HSE06 hybrid DFT gives Hf₃Mo₄N₇ (C2/m) a density of states within about 0.4 eV of the Fermi energy of 0.284 states/eV per atom.

PET-OMat-S (machine-learned potential) predicts that Cr₃FeCo₄ (I4/mmm) (+1.5% (001) biaxial strain) has a strain-induced change in total energy of 4.189 meV/atom and a mean in-plane normal stress in the tension-positive convention of 4.097 GPa.

vdW-DF predicts that Ta₂WRu₄Co (C2/m) has a density of states within about 0.2 eV of the Fermi energy of 1.099 states/eV per atom.

rev-vdW-DF2 gives Ga₂CuGeO₅ (P3m1) a V/N of 11.0 A^3/atom.

DFT (PBEsol) predicts that CrFe₅Al₂ (I4/mmm) (-1.2% [001] uniaxial strain) has a strain-induced change in total energy of 0.907 meV/atom and a uniaxial stress σ (positive in tension) of -2.395 GPa.

SCAN predicts that PtSnMoS6 (P3m1) has a density of states within about 0.2 eV of the Fermi energy of 0.170 states/eV per atom.

HSE06 hybrid DFT gives Ca₂PtO₄ (Cmmm) (at 12 GPa) (remark: doubtful) a directionally averaged hole effective mass (harmonic mean) of 1.566 mₑ.

HSE06+D3 gives SnSc₆Te₁₀ (R3̄m) (+1.5% (0001) biaxial strain) a lattice parameter along the a axis of 4.225 Å, a lattice constant c of 102.7 Å, a ρ_calc of 5.222 g/cm^3, a ⟨d_NN⟩ of 2.915 Å, a distance from tin to the closest atom in its first coordination shell of 3.121 Å and a maximum first-shell bond length around tin of 3.121 Å.